Computed values

amorphous In-Ga-O with In:Ga = 1:2, O atom (bonded to 1 In and 2 Ga at 1.83 to 2.20 Å), defect-free, melt-quenched sample 7 by r2SCAN with semicore states (remark: such values missed their lab check; a learned potential made the glass) -> ¹⁷O quadrupole coupling C_Q (eQV_zz/h) 5.41 MHz
a CuInP2S6-type monolayer of AgBiP2Se6 at the transition state of uniform reversal with its dipole like the polar form's, the polar form is taken with its dipole pointing up, in an applied vertical field D/ε0, positive upward, atoms held fixed by LDA (remark: not checked against measurements) -> energy relative to its polar form at 2 V/nm 77.87 meV per 10-atom cell
unpassivated silicon (100) in the p(2×2) tilted-dimer structure, N atom (bonded to 2 C and Hf, and to Si of the surface; one of 2 alike) of intact adsorbed HfCp(NMe2)3, θ = 0.85 nm⁻² by PBEsol ΔSCF on r2SCAN+rVV10 geometries (remark: not checked against measurements; partly dissociated, with a bond stretched by over 18%) -> N 1s CLS referenced to N bonded to 2 C and Hf in free CpHf(NMe2)3, average of 3 like atoms 1.54 eV
low-density amorphous structure of InGaZnO<sub>4</sub> at 5.24 grams per cubic centimetre, O atom (of a hydroxyl; neighbours Ga at 1.88 Å (which has 4 O), In at 2.18 Å (6 O); H at 0.969 Å; 0.97 Å from the defect) at interstitial H (charge +1; as a hydroxyl; nearest metals Ga at 2.4 Å, In at 2.6 Å, Zn at 2.7 Å, Ga at 2.9 Å and Zn at 3.4 Å) by LAK on r2SCAN geometries (remark: such values missed their lab check; a learned potential made the glass) -> ¹⁷O quadrupole coupling C_Q (eQV_zz/h) -6.85 MHz, asymmetry parameter of the nuclear quadrupole interaction 0.74
TiSi (space group Pnma, orthorhombic), Br<sub>i</sub>, another low-energy configuration, substitutional Br on the Si sublattice with the ejected Si left off-lattice, Br with 5 Ti and 2 Si neighbors and 0.59 Å from the closest Si site of the perfect crystal by r2SCAN+rVV10 on rescaled r2SCAN geometries (remark: not checked against measurements; the lowest interstitial has a host atom off its site, which may take a high barrier to reach; the small cell strains the interstitial, raising its energy) -> ΔE without ZPE vs. the lowest-energy r2SCAN site (Br next to 5 Ti and 2 Si, host Si off-lattice) 0.05 eV
gas-phase dissociative ionization e⁻ + SbH(tBu)2 → SbH(tBu)⁺ (rearranged) + tBu + 2 e⁻ by PBE0-D3(BJ)//ωB97X-D3(BJ) (remark: not checked against measurements) -> thermochemical threshold at 0 K 9.39 eV
GaN, Sr<sub>Ga</sub>, charge +1, spin 1, about Cs symmetry, nucleus: Ga with 4 N at 1.93 to 1.95 Å, 3.33 Å from the atom with the most spin, mean of 2 alike by PBEsol on HSE06 geometries (remark: the isotropic part lacks core polarization) -> ⁶⁹Ga isotropic hyperfine coupling -6.93 MHz, dipolar hyperfine coupling T(⁶⁹Ga) (A∥ = A<sub>iso</sub> + 2T) 0.20 MHz
8.2 Br atoms nm⁻² on initially bare CoSi<sub>2</sub>(111) ending in a Si-Co-Si trilayer, cell area 1.10 nm² by r2SCAN+rVV10 (remark: from a provisional projection) -> ⟨ICOHP⟩ of intact Si–Co back bonds, before modification, surface Si sites taking up 1 added Br -2.43 eV, ICOHP_avg,after of retained Si–Co back bonds for surface Si coordinated by 1 added Br -1.72 eV
TiCl4 adsorbed on Al-terminated Al3Ti(110) precovered with 17.1 Al per nm², 1.4 nm² cell by r2SCAN+rVV10//rev-vdW-DF2 (remark: the same calculation in rev-vdW-DF2 missed its lab check on clean surfaces; includes a transfer of charge that depends on the cell, and is probably overstated; it binds differently on the clean surface) -> change in adsorbate binding energy from the clean surface (positive = weakened, negative = strengthened) 1.97 eV
GaP, As<sub>i</sub>, defect charge -1, concentration 1e20 cm⁻³, carrier-phonon scattering not included by r2SCAN + T-matrix and Boltzmann transport (remark: this method missed its lab check on dopants that give free carriers; the defect's scattering is probably a little low) -> lattice thermal conductivity at room temperature with defect scattering from force-constant changes only (defect mass neglected) 24.8 W/(m·K)
opening of the adsorbed cyclo[C(CH)CCCHCH] ring into CHC(C)CHCHC* on Al-terminated Ni<sub>2</sub>Al<sub>3</sub>(10-11) by optB88-vdW//rev-vdW-DF2 (remark: the same calculation in rev-vdW-DF2 missed its lab check; the saddle has no imaginary mode on a rigid slab; the barrier may be too low, as DFT didn't follow the whole path) -> energy barrier for the surface reaction from the adsorbed initial state 1.27 eV
the reaction Si2H6* + F* → SiH3SiH2* + HF* on Si-terminated IrSi(011) (axes b < a < c) precovered with 5.1 F per nm², 1.57 nm² cell by rev-vdW-DF2 (remark: not checked against measurements; an adsorbed state may be short-lived; it may split as it lands; the surface itself rearranges; the layer rearranges into a higher form than its reference, and a lower one may exist; a bond is so stretched that an adsorbate may be little more than its pieces) -> Δ<sub>r</sub>E for separately adsorbed species -1.41 eV
Cu (space group Fm-3m), cleavage through a sheet of Y on Cu sites in the (100) plane, 3.92 Y per nm² or 1 per 4 primitive cells of the plane, neutral cell, cut between atomic planes 1.79 Å apart by r2SCAN -> decohesion stress at 0.25 Å opening without atomic relaxation 14.3 GPa, decohesion stress at 0.45 Å opening without atomic relaxation 18.5 GPa, decohesion stress at 0.61 Å opening without atomic relaxation 19.1 GPa, decohesion stress at 0.65 Å opening without atomic relaxation 19.3 GPa, decohesion stress at 0.9 Å opening without atomic relaxation 17.6 GPa, decohesion stress at 1.4 Å opening without atomic relaxation 11.4 GPa
amorphous In-Ga-O with In:Ga = 1:5, O atom (bonded to 1 In and 2 Ga; 3.55 Å from the defect) at interstitial H (charge +1; as a hydroxyl; nearest metals Ga at 2.5 Å, Ga at 2.6 Å, In at 2.8 Å, Ga at 2.8 Å and In at 2.9 Å) by r2SCAN (remark: such values missed their lab check; a learned potential made the glass) -> ¹⁷O quadrupole coupling C_Q (eQV_zz/h) 5.70 MHz, asymmetry parameter of the nuclear quadrupole interaction 0.49
hexafluorobutadiene adsorbed on α-cristobalite SiO2(101) with 4.9 F per nm², undissociated, 0.61 molecules/nm² by r2SCAN+rVV10 (remark: not checked against measurements) -> ΔE<sub>ads</sub> (negative means binding) -0.48 eV
ferroelectric o-phase (Pca21) Hf<sub>0.5</sub>Zr<sub>0.5</sub>O<sub>2</sub> (001) layer between two grounded Ti-terminated TiN (111) contacts, 8 cation planes across the film, ordered alloy, misfit taken up by straining the rock-salt TiN, abrupt single-domain approximation, P measured from cubic fluorite, 1/2 H inserted per terminal cation at the top interface, upward polarization by spin-polarized r2SCAN+rVV10 on geometries relaxed without spin (remark: not checked against measurements; the reference film became distorted at an interface; includes any change in the interface's reconstruction) -> hydrogenation energy of the interface relative to the stoichiometric one, referenced to H<sub>2</sub> at 0 K, uncorrected -0.64 eV per H added
bare Ni(111), ordered monolayer of the phosphonic acid C8H19O3P (R-PO(OH)2 → RPO3* + H2, R = octyl), 4.81 molecules per nm², 1 per cell by BEEF-vdW on rev-vdW-DF2 geometries (remark: this kind of calculation missed its lab check; such changes were mostly too negative) -> ΔWF upon coating -0.98 eV
gaseous dimethylamine (HNMe2), C atom (bonded to 3 H and N; one of 2 alike), isolated molecular species by CCSD(T) with a fixed core hole on r2SCAN+rVV10 geometries -> XPS chemical shift of C 1s vs. C bonded to 4 H in CH<sub>4</sub>(g) 0.57 eV
bare (100)-oriented MgO surface, ordered monolayer of the thiol C10H5F17S (R-SH → RS* + H*, R = 1H,1H,2H,2H-perfluorodecyl, H* on a surface anion), molecules packed at 3.79 per nm², 2 to a cell by rev-vdW-DF2 (remark: protons moved, so the layer isn't quite the equation's product) -> gauche defect count of the molecular tails 0 per cell, average number of molecule–surface bonds 1 per molecule, avg. bond length, adsorbate S to substrate Mg 2.66 angstrom
interstitial H in amorphous In-W-Zn-O with an In:W:Zn atomic ratio of 3:1:2, 155-atom model no. 2 by HISS + transition-state theory with r2SCAN prefactors (remark: a learned potential made the glass; the activation energy is too high, to judge by measurements on In-Ga-Zn oxides) -> activation energy for defect diffusion (charge +1, 100–400 °C) 1.10 eV, log10 of the pre-exponential factor of the diffusion coefficient in cm²/s, q = +1, from 100 to 400 °C -1.6
the reaction HCOOH* → HCO* + OH* on Ru(10-15) precovered with 8.9 O per nm², 1.35 nm² cell by optB88-vdW//rev-vdW-DF2 (remark: the same calculation in rev-vdW-DF2 missed its lab check on clean surfaces' barriers; the barrier may be too high, as the path starts above the reactants' lowest state; the layer rearranges into a higher form than its reference, and a lower one may exist; the search may have missed a lower arrangement of the layer) -> energy barrier for the surface reaction from the adsorbed initial state 1.25 eV, coverage-induced shift of the transition-state energy from its clean-surface value, both relative to the gas phase 1.11 eV
a 2-atom Mn cluster on monolayer MoSe2, lowest flat-lying form by r2SCAN+rVV10 -> minimum Mn–Mn distance within the cluster 2.90 angstrom, distance to the nearest surface Se atom 2.60 angstrom, net Bader charge of the cluster 1.06 e, cluster net spin magnetic moment from Hirshfeld analysis 9.8 Bohr magnetons, cluster–support adhesion energy, E<sub>adh</sub> (gas-phase cluster fixed in the adsorbed geometry as reference, positive for binding) 1.94 eV
fluorinated ZnO(10-10) in the wurtzite structure, 11.9×10¹⁴ F/cm², ligand transfer F* + CF3COOH → CF3COO* + HF, which hands CF3COO to a top Zn atom (originally bonded to 4 F and 1 O), cell area 1.34 nm² by rev-vdW-DF2//r2SCAN+rVV10 (remark: r2SCAN+rVV10 missed its lab check on barriers; a lower path may exist; the barrier may be largely the molecule's release from another site; the product has a lower form; the saddle may be that of another motion; the surface is metastable, as it has a lower form) -> effective barrier including desorption, defined as the largest rise from any state to a later state 0.76 eV
Ga<sub>2</sub>O<sub>3</sub> with an amorphous structure, Ga atom (neighbours O at 1.77, 1.84, 1.89 and 1.93 Å; nearest metal Ga at 3.11 Å; 2.41 Å from the defect) at interstitial H (charge +1; as a hydroxyl; nearest metals Ga at 2.4 Å, Ga at 2.5 Å, Ga at 2.7 Å, Ga at 3.0 Å and Ga at 3.5 Å) by LAK on r2SCAN geometries (remark: such values missed their lab check; a learned potential made the glass; includes a lasting rearrangement of the glass) -> nuclear quadrupole coupling constant C_Q of ⁷¹Ga -24.2 MHz, asymmetry parameter of the nuclear quadrupole interaction 0.77